Simulation summary

## orthorhombic trilead tetraoxide (Pb3O4) [Pbam, No. 55], Fe-on-Pb substitution (site 2 of 2), 1 of 12 replaced
r2SCAN results
net spin moment of the cell: 4 μB
largest spin moment on one atom: 3.416 μB

## monoclinic gadolinium orthoniobate, vanadium-on-Nb substitution, 1 of 4 replaced
PBEsol+SOC results
remark: doubtful
net spin moment of the cell: 27.82 μB
largest spin moment on one atom: 6.743 μB
largest orbital moment on one atom, in size: 0.015 μB

## orthorhombic YCuO3 [Pnma, No. 62], Hf-on-Y substitution, 1 of 8 replaced
r2SCAN results
remark: doubtful: the moment doesn't fit the electron count, so bands are partly filled on this k-mesh
net spin moment of the cell: 0.852 μB
largest spin moment on one atom: 0.089 μB

## rhombohedral Fr2HCl [R-3m, No. 166], neutral vacancy on the Fr sublattice, cell size N_atoms = 28
r²SCAN+D3(BJ)-ATM results
net spin moment of the cell: 1 μB
largest spin moment on one atom: 0.208 μB

## trigonal MgZn3S2Se2 [P3m1, No. 156], Ag-on-Zn substitution (site 4 of 6), 1 of 18 replaced
optPBE-vdW results
remark: doubtful
net spin moment of the cell: 0.475 μB
largest spin moment on one atom: 0.066 μB

## trigonal Al4PAsSb2 [P3m1, No. 156], neutral vacancy on the Al sublattice (next to 3 P and 1 Sb), cell size N_atoms = 32
PBEsol0 results
remark: doubtful
net spin moment of the cell: 0.500 μB
largest spin moment on one atom: 0.147 μB

## monoclinic Li4SeO5 [C2/c, No. 15], Nb-on-Se substitution, 1 of 4 replaced
AM05 results
remark: doubtful: the moment doesn't fit the electron count, so bands are partly filled on this k-mesh
net spin moment of the cell: 0.754 μB
largest spin moment on one atom: 0.087 μB

## ivsite (Na3HS2O8), N-on-O substitution (site 2 of 8), 1 of 32 replaced
TASK results
net spin moment of the cell: 1.003 μB
largest spin moment on one atom: 0.620 μB

## orthorhombic FeAl2 [Fddd, No. 70], Rh-on-Fe substitution, 1 of 16 replaced
r2SCAN results
remark: doubtful: the moment doesn't fit the electron count, so bands are partly filled on this k-mesh
net spin moment of the cell: 0.852 μB
largest spin moment on one atom: 1.776 μB

## triclinic In2Ta2CO7 [P1, No. 1], middle pair
r²SCAN+D3(BJ) results
net spin moment of the cell: 4 μB
largest spin moment on one atom: 1.296 μB

## cubic barium silicide, Mn-on-Si substitution, 1 of 16 replaced
r2SCAN results
remark: doubtful: the moment doesn't fit the electron count, so bands are partly filled on this k-mesh
net spin moment of the cell: 4.111 μB
largest spin moment on one atom: 3.918 μB

## In3GaSe3S, Zn substituting for Ga in a sheet, 1 in 4
PBEsol results
net spin moment of the cell: 1 μB
largest spin moment on one atom: 0.118 μB

## GeS2 [Fdd2], C substituting for S (site 1 of 3), 1 in 24
LDA results
net spin moment of the cell: 2 μB
largest spin moment on one atom: 1.685 μB

## monoclinic calcium monoaluminate (CaAl2O4) [P21/m, No. 11], Hf-on-Al substitution (site 2 of 2), 1 of 8 replaced
vdW-DF2 results
net spin moment of the cell: 1 μB
largest spin moment on one atom: 0.140 μB

## cubic barium metastannate [Pm-3m, No. 221], Cr-on-Sn substitution, 1 of 8 replaced
rMGGAC results
net spin moment of the cell: 2 μB
largest spin moment on one atom: 2.194 μB

## monoclinic Al7P2As5 [Cm, No. 8], neutral vacancy on the As sublattice (site 4 of 5), cell size N_atoms = 42
r2SCAN results
net spin moment of the cell: 1 μB
largest spin moment on one atom: 0.097 μB

## hexagonal La3MnGaSe7 [P63, No. 173], Te-on-Se substitution (site 2 of 3), 1 of 28 replaced
LDA results
remark: not the ground state
net spin moment of the cell: 20 μB
largest spin moment on one atom: 4.570 μB

## rhombohedral Sr4N2HBr [R-3m, No. 166], C-on-N substitution, 1 of 8 replaced
r2SCAN results
net spin moment of the cell: 1 μB
largest spin moment on one atom: 0.644 μB

## Gd2O3 [Ia-3], V substituting for Gd (site 2 of 2), 1 in 16
PBEsol results
net spin moment of the cell: 107 μB
largest spin moment on one atom: 6.779 μB

## trigonal BaBe2ZnB2O6F2 [P-3, No. 147], N-on-O substitution, 5.56% N substitution
r2SCAN results
net spin moment of the cell: 1 μB
largest spin moment on one atom: 0.493 μB

## trigonal In2Ga2S3Te [P3m1, No. 156], neutral vacancy on the In sublattice (site 1 of 2), cell size N_atoms = 32
r²SCAN+D3(BJ) results
remark: doubtful
net spin moment of the cell: 0.999 μB

## Sn2TiO4 [P42/mbc], Br substituting for O (next to 1 Sn and 2 Ti), 1 in 16
r²SCAN+D3(BJ)-ATM results
net spin moment of the cell: 1 μB
largest spin moment on one atom: 0.358 μB

## wurtzite cadmium(II) selenide, Ti-on-Cd substitution, 25% Ti substitution
PBEsol results
net spin moment of the cell: 1.959 μB
largest spin moment on one atom: 1.463 μB

## tetragonal Al4P2AsSb [I-4, No. 82], Se-on-P substitution (site 1 of 2), 1 of 8 replaced
mBJ results
remark: doubtful
net spin moment of the cell: 0.000 μB
largest spin moment on one atom: 0.000 μB